First-principles data

With r²SCAN, we obtain for Nb2VFe [#123] a mean V spin magnetic moment including the spin polarization it induces of 0.72 μ_B and a mean Fe spin magnetic moment including the spin polarization it induces of 1.61 μ_B. Calculations on La3CoRu [#11] with r²SCAN yield a mean Co spin magnetic moment including the spin polarization it induces of 0.61 μ_B. Calculations on WCr4Ir [#216] with r²SCAN yield a mean Cr spin magnetic moment including the spin polarization it induces of 0.42 μ_B. Calculations on Nb2Co2Zn [#127] with r²SCAN (remark: The state that began with all its spins parallel has moments of quite other sizes, and lies 31 meV per spin above this order in r2SCAN, which is far less than in the model. So its spins don't follow the model, and none of these values can be relied on) yield a mean Co spin magnetic moment including the spin polarization it induces of 0.47 μ_B. Calculations on Sc3Zr3FeSb2 [#189] with r²SCAN yield a mean Fe spin magnetic moment including the spin polarization it induces of 1.29 μ_B. With r²SCAN, we obtain for MoCr4Ir [#216] (remark: The state that began with all its spins parallel has lost its moments, and lies 1.9 meV per spin above this order in r2SCAN, which is far less than parallel spins do in the model. So its spins don't follow the model, and none of these values can be relied on) a mean Cr spin magnetic moment including the spin polarization it induces of 0.53 μ_B. With r²SCAN, we obtain for RuNb3S6 [#182] a mean Ru spin magnetic moment including the spin polarization it induces of 0.40 μ_B. With r²SCAN, we obtain for TiVCoAl [#216] a mean Ti spin magnetic moment including the spin polarization it induces of 0.50 μ_B and a mean V spin magnetic moment including the spin polarization it induces of 2.94 μ_B. With r²SCAN, we obtain for Y12Ni6Zn [Im-3] a mean Y spin magnetic moment including the spin polarization it induces of 0.12 μ_B and a mean Ni spin magnetic moment including the spin polarization it induces of 0.09 μ_B. With r²SCAN, we obtain for ScCo4Al3 [#123] (remark: The state that began with all its spins parallel has moments of quite other sizes, and lies 25 meV per spin above this order in r2SCAN, which is far less than in the model. So its spins don't follow the model, and none of these values can be relied on) a mean Co spin magnetic moment including the spin polarization it induces of 0.44 μ_B. Calculations on NaLaFeO4 [#107] with r²SCAN yield a mean Fe spin magnetic moment including the spin polarization it induces of 3.81 μ_B. Calculations on CoZr2S4 [#8] with r²SCAN yield a mean Co spin magnetic moment including the spin polarization it induces of 1.31 μ_B.